DFT results

- Ba4ZnCuH12 (space group Cmmm): OFR2 (remark: doubtful: it includes the strain energy of another functional's geometry) energy of mixing ΔE_mix (reference states: Ba2CuH6 and Ba2ZnH6, both in space group I4/mmm) 9.800 meV/atom